Ca2La3Ge5 [P-1] by r2SCAN → formation energy -0.84 eV/atom
BaMnSc2S5 [Pnnm] by r²SCAN+U+rVV10 → formation energy -2.06 eV/atom
SrCaMoO5 [Pna21] by r2SCAN → formation energy -2.82 eV/atom
ScSi3N5 [P21/m] by r2SCAN → formation energy -1.41 eV/atom
calcium thioaluminate (CaAl2S4) [P2/c] by r2SCAN → formation energy -1.57 eV/atom
Na2BeS2 [Ibam] by r²SCAN+rVV10 → formation energy -1.29 eV/atom
NbAsO3 [C2/c] by r²SCAN+rVV10 → formation energy -2.19 eV/atom
Ru2CuSn [Pm] by r2SCAN → formation energy 0.02 eV/atom
Co6Ir [P63/m] by r2SCAN → formation energy 0.02 eV/atom
W3Ge2 [P21/m] by r2SCAN → formation energy 0.10 eV/atom
Cu4SnO4 [P4/mmm] by r²SCAN+rVV10 → formation energy -0.71 eV/atom
Si2Se3 [C2/m] by r²SCAN+rVV10 → formation energy -0.45 eV/atom
BiSc2AlTe5 [P3m1] by r²SCAN+rVV10 → formation energy -0.85 eV/atom
Ba3ZrO5 [P4/mmm] by r2SCAN → formation energy -3.23 eV/atom
CsScGeSe4 [I-4] by r²SCAN+rVV10 → formation energy -1.17 eV/atom
Ti4C [Cmmm] by r2SCAN → formation energy -0.36 eV/atom